DFT results

Task: estimate the HISS result for a neutral zinc vacancy defect (site 1 of 2) in monoclinic Cd2 Hg1 S5 Zn2 (Cm) (30 atoms per supercell) (remark: doubtful).
Answer: M_tot per cell 2 μB

Task: estimate the r²SCAN+rVV10 result for CoPt3Ni4 (P4/mmm) (remark: doubtful: it includes the strain energy of another functional's geometry).
Answer: ΔH_f -0.1 eV atom⁻¹

Q: What does MACE-MPA-0 (machine-learned potential) give for neutral antisite zirconium on the tin sublattice in cubic Ba2 O6 Sn1 Zr1 (Fm-3m) (40-atom cell, chemical potentials of the pure elements)?
A: The E_f is -4.9 eV.

Q: What does DFT-PBEsol give for Te substituting for P in AgCu5P (P4/mmm) (1 in 4)?
A: The near-Fermi-level density of states (DOS, window half-width ≈ 0.4 eV) is 0.345 states/eV per atom.

Q: What does DFT-PBEsol give for Zn4Si3GeO12 (P-1)?
A: The V/N is 9 Å^3/atom.

Q: What does DFT-PBEsol give for a neutral Ti vacancy (site 2 of 5) in Ti5Cu3Al2 (P3m1) (40-atom cell, from the pure elements)?
A: The E_f is 1.9 eV.

Q: What does DFT-r2SCAN give for the (110) face of cubic Pd2 Sc1 Y1 (Fm-3m) (4.8 Å thick)?
A: The calculated E_g is 0.0 eV.

Q: What does DFT-PBEsol give for the (010) face of monoclinic In1 Sb3 Se6 (P2_1/m) (6.1 Å thick)?
A: The γ_surf is 0.5 J/m2.

Task: estimate the DFT-PBEsol result for a (100)-oriented film of N5 Zr4 (thickness ~11 Å, O replacing the outermost N atoms).
Answer: average nearest-neighbor distance 2.091 Å, vertical height h between the lowest and highest atoms 10.07 Å and first-neighbor distance from a substitutional site to the film's host atoms 2.229 Å

Q: What does DFT-PBEsol give for rhombohedral Ge4 N3 P5 (R3) (remark: doubtful: the cell and its end members may not have kept one structure)?
A: The enthalpy of mixing ΔH_mix from the Pa-3 end members GeN2 and GeP2 is 140.0 meV per atom.

Task: estimate the DFT-HSE06 result for neutral antisite sulfur on the gold sublattice in monoclinic Au1 Na1 O8 S2 (P2_1/c) (48 atoms per supercell).
Answer: calculated largest spacing between adjacent energy levels near the Fermi level 2.596 eV, calculated E_gap (HOMO-LUMO) 2.538 eV, M_tot per cell 1 μB and largest atomic spin magnetic moment 0.265 μB

Q: What does DFT-HSE06 give for the (110) face of cubic Ir1 Ru1 Sc1 Zr1 (F-43m) (11.4 Å thick) (remark: doubtful: it includes the strain energy of another functional's geometry)?
A: The γ_surf is 2.4 J/m2.

Q: What does WC give for the (001) surface of KHgSe (C2/m) (7.2 Å film)?
A: The IP is 3.4 eV.

Task: estimate the HSE12s result for SnPt4Se10 (P-3m1).
Answer: near-Fermi-level density of states (DOS, window half-width ≈ 0.4 eV) 0.092 states/eV per atom

Q: What does DFT-PBEsol give for hexagonal Ga1 Hf1 Ru1 (P-62m)?
A: The ΔH_f is -0.6 eV atom⁻¹.

Q: What does DFT-r2SCAN give for a manganese-for-zinc substitution (site 1 of 2) in monoclinic Cd3 Mg1 O6 Zn2 (Cm) (1-in-4 replacement)?
A: The cell parameter a is 18.21 Å, the b-axis lattice constant is 3.424 Å, the lattice constant c is 5.370 Å, the average of the 4 shortest interatomic distances from the doping site is 2.028 Å and the relative change in volume per atom is 1.076 %.

Task: estimate the DFT-PBEsol result for the (10-10) face of hexagonal Au1 In1 Lu1 (P-62m) (13.3 Å thick).
Answer: calculated E_g 0.0 eV

Task: estimate the DFT (LDA) result for Pb substituting for Cu in Cu2CrGaO4 (C2/m) (1 in 8) (remark: doubtful).
Answer: M_tot per cell 0.003 μB and largest atomic spin magnetic moment 2.890 μB

Q: What does PET-OMat-S (machine-learned potential) give for the (001) face of monoclinic C3 Nb2 V2 (C2/m) (5.0 Å thick)?
A: The γ_surf is 2.0 J/m2.

Q: What does DFT-PBEsol give for the (100) face of tetragonal Ni1 Pt8 (I4/mmm) (8.2 Å thick) (remark: doubtful)?
A: The net magnetization is 0.2 μB/atom.

Q: What does r²SCAN+D3(BJ) give for monoclinic O1 S1 Sb2 Te1 (C2/m)?
A: The ΔH_f is -0.6 eV atom⁻¹.

Task: estimate the BEEF-vdW result for the (110) face of tetragonal In5 Ti1 Zr4 (P4/mmm) (8.7 Å thick).
Answer: calculated E_g 0.0 eV

Task: estimate the DFT-PBEsol result for tetragonal Cd4 Mg1 O5 (I4/mmm).
Answer: V/N 12 Å^3/atom

Q: What does DFT-r2SCAN give for Cl substituting for S in a sheet of TaSSe (1 in 12)?
A: The substitution energy is -0.8 eV.

Task: estimate the DFT-HSE06 result for monoclinic Ba1 O8 P2 Se1 (C2/m).
Answer: V/N 14 Å^3/atom

Q: What does optB86b-vdW give for the (101) face of tetragonal Al3 Co2 Zn1 (P4/mmm) (10.9 Å thick)?
A: The near-Fermi-level density of states (DOS, window half-width ≈ 0.2 eV) is 0.579 states/eV per atom, the spin polarisation near the Fermi level is -0.43 % and the largest atomic spin magnetic moment is 0.459 μB.

Q: What does DFT-HSE06 give for a chromium-for-tantalum substitution in orthorhombic tantalum pentoxide (Pmmn) (25% Cr substitution)?
A: The calculated largest spacing between adjacent energy levels near the Fermi level is 2.283 eV, the calculated E_gap (HOMO-LUMO) is 2.283 eV and the M_tot per cell is 1 μB.
Experimentally, undoped Ta2O5 (phase not stated) has a band gap of 3.9 eV.

Q: What does r²SCAN+rVV10 give for Nb substituting for Ti in TiFe3C (Pm-3m) (1 in 8)?
A: The near-Fermi-level density of states (DOS, window half-width ≈ 0.4 eV) is 0.539 states/eV per atom.

Q: What does AM05 give for neutral antisite silicon on the tin sublattice (site 1 of 7) in triclinic Ge8 Si1 Sn7 (P1) (32-atom cell, chemical potentials of the pure elements) (remark: doubtful: it includes the strain energy of another functional's geometry)?
A: The E_f is 0.3 eV.

Q: What does WC give for the (110) face of L21 ScPd2In (9.2 Å thick) (remark: doubtful: it includes the strain energy of another functional's geometry)?
A: The γ_surf is 1.4 J/m2.

Q: What does DFT-PBEsol give for a neutral Mg vacancy (6-fold site) in Ca3Mg7Zn2 (C2/m) (36-atom cell, from the pure elements)?
A: The E_f is 1.0 eV.

Q: What does vdW-DF2 give for the (110) surface of Ti13Ni2 (P-1) (8.3 Å film)?
A: The workfunction is 3.9 eV.